the gas-phase dissociative ionization e⁻ + MgH(NiPr2) → Mg(NiPr2) + H⁺ + 2 e⁻ | B2GP-PLYP-D3(BJ)//ωB97X-D3(BJ) (remark: not checked against measurements) | thermochemical threshold energy at 0 K 16.51 eV
gas-phase dissociative ionization e⁻ + TiH(iPr)3 → Ti(iPr)3⁺ (rearranged) + H + 2 e⁻ | r2SCAN-D4//ωB97X-D3(BJ) (remark: not checked against measurements) | thermochemical threshold energy at 0 K 7.92 eV
gas-phase dissociative electron attachment e⁻ + CrO2(OH)(OiPr) → CrO2(OH) + OiPr⁻ | PBE0-D3(BJ)//ωB97X-D3(BJ) (remark: not checked against measurements; the double hybrid and the other functionals disagree) | thermochemical threshold energy at 0 K 1.34 eV
the gas-phase dissociative electron attachment e⁻ + Se(NEt2)(OH) → Se(OH) + NEt2⁻ | B2GP-PLYP-D3(BJ)//ωB97X-D3(BJ) (remark: not checked against measurements) | thermochemical threshold energy at 0 K 1.57 eV
gas-phase dissociative electron attachment e⁻ + Ti(SiMe3)(OMe)3 → Ti(SiMe3)(OMe)2 + OCH3⁻ | PBE0-D3(BJ)//ωB97X-D3(BJ) (remark: not checked against measurements) | thermochemical threshold energy at 0 K 2.94 eV
LaCl3⁻/LaCl3(py) DEA channel (gas phase, intact pyridine as the neutral fragment), py: pyridine | r2SCAN-D4//ωB97X-D3(BJ) (remark: not checked against measurements) | thermochemical threshold energy at 0 K -0.15 eV
the gas-phase dissociative electron attachment e⁻ + PH2(hmds) → PH(hmds) + H⁻, hmds: bis(trimethylsilyl)amido | r2SCAN-D4//ωB97X-D3(BJ) (remark: not checked against measurements) | thermochemical threshold energy at 0 K 2.33 eV
gas-phase dissociative ionization e⁻ + Si(NH2)(NMe2)2 → Si(NMe2)2⁺ + NH2 + 2 e⁻ | CCSD(T)//ωB97X-D3(BJ) (remark: not checked against measurements) | thermochemical threshold energy at 0 K 9.98 eV
gas-phase dissociative ionization e⁻ + Ta(CH2SiMe3)Cl4 → TaCl4 + CH2SiMe3⁺ (rearranged) + 2 e⁻ | B2GP-PLYP-D3(BJ)//ωB97X-D3(BJ) (remark: not checked against measurements) | thermochemical threshold energy at 0 K 9.22 eV
the gas-phase ion-pair formation e⁻ + Mo(CO)5(SMe2) → Mo(CO)5⁻ + Me2S⁺ + e⁻ | r2SCAN-D4//ωB97X-D3(BJ) (remark: not checked against measurements) | thermochemical threshold energy at 0 K 7.62 eV
gas-phase dissociative ionization e⁻ + V(SiMe3)Cl3 → V(SiMe3)Cl2 + Cl⁺ + 2 e⁻ | B2GP-PLYP-D3(BJ)//ωB97X-D3(BJ) (remark: not checked against measurements; spin-contaminated) | thermochemical threshold energy at 0 K 16.51 eV
the gas-phase dissociative electron attachment e⁻ + Co(CO)(NO)(py) → Co(NO)(py)⁻ (rearranged) + CO, py: pyridine | B2GP-PLYP-D3(BJ)//ωB97X-D3(BJ) (remark: not checked against measurements) | thermochemical threshold energy at 0 K 0.15 eV
gas-phase ion-pair formation e⁻ + GeMe2(OMe)2 → GeMe2(OMe)⁺ + OCH3⁻ + e⁻ | CCSD(T)//ωB97X-D3(BJ) (remark: not checked against measurements) | thermochemical threshold energy at 0 K 8.97 eV
gas-phase dissociative ionization e⁻ + P(NEt2)2(OH) → P(NEt2)(OH)⁺ + NEt2 + 2 e⁻ | PBE0-D3(BJ)//ωB97X-D3(BJ) (remark: not checked against measurements) | thermochemical threshold energy at 0 K 8.72 eV
the gas-phase dissociative ionization e⁻ + LaH(iPr)2 → LaH(iPr)⁺ + iPr + 2 e⁻ | CCSD(T)//ωB97X-D3(BJ) (remark: not checked against measurements) | thermochemical threshold energy at 0 K 7.50 eV
the gas-phase dissociative ionization e⁻ + NiH(dmamp) → Ni(dmamp)⁺ + H + 2 e⁻, dmamp: 1-dimethylamino-2-methyl-2-propoxo | ωB97M-V//ωB97X-D3(BJ) (remark: not checked against measurements) | thermochemical threshold energy at 0 K 9.19 eV